HSE06 gives PdRhSc₂ (space group P4/mmm, #123) an average electron speed at the Fermi level of 6.573 10⁵ m/s.

LDA predicts that B2 PdMn (space group Pm3̄m, #221) ((110) biaxial strain, ε = +2%) (remark: not the ground state; doubtful) has an average electron speed at the Fermi level of 4.379 10⁵ m/s and a strain energy Es of 8.853 meV/atom.

r2SCAN predicts that RuMoV₂ (space group Fm3̄m, #225) (remark: doubtful) has an average electron speed at the Fermi level of 3.186 10⁵ m/s.

LDA predicts that nickel monophosphide (space group Cmcm, #63) has an average electron speed at the Fermi level of 6.670 10⁵ m/s.

HSEsol gives InLiTiZr (space group P4mm, #99) (remark: doubtful) an average electron speed at the Fermi level of 3.061 10⁵ m/s.

r2SCAN predicts that GaFeMn₂ (space group F4̄3m, #216) has an average electron speed at the Fermi level of 2.327 10⁵ m/s and a maximum local spin moment of 3.318 Bohr magnetons.

LDA gives NiRhRu₂ (space group P2/m, #10) an average electron speed at the Fermi level of 3.613 10⁵ m/s.

LAK gives RhTi₂ (space group I4/mmm, #139) (biaxially strained by -3.6% in the (001) plane, cell otherwise fixed) an average electron speed at the Fermi level of 4.928 10⁵ m/s, a strain energy Es of 55.72 meV/atom and an average in-plane normal stress (+ tensile, − compressive) of -16.99 GPa.

PBEsol+SOC predicts that hcp Rh (space group P63/mmc) (at 4 GPa) (remark: doubtful) has an average electron speed at the Fermi level of 3.825 10⁵ m/s.

optB88-vdW predicts that Zr₃Te (space group Pm3̄m, #221) (at the lattice parameters of Ti₃Te) (remark: doubtful) has an average electron speed at the Fermi level of 3.910 10⁵ m/s.

rSCAN gives Mo₃Nb (space group P4/mmm, #123) (remark: doubtful) an average electron speed at the Fermi level of 7.000 10⁵ m/s.

r²SCAN+rVV10 gives L12 PdCu3 (space group Pm-3m) (remark: doubtful) an average electron speed at the Fermi level of 6.701 10⁵ m/s.

PBEsol gives Pt3Cd (space group Pm-3m) (remark: doubtful) an average electron speed at the Fermi level of 3.976 10⁵ m/s.

HISS gives AgSnSb2 (space group Cmmm) an average electron speed at the Fermi level of 9.380 10⁵ m/s.

HSE06 gives LiMg (space group P-6m2) (remark: doubtful) an average electron speed at the Fermi level of 9.511 10⁵ m/s.

optB88-vdW gives CoNb₂Ti (space group Imm2, #44) (at the lattice parameters of TiMo₂Co) an average electron speed at the Fermi level of 2.450 10⁵ m/s.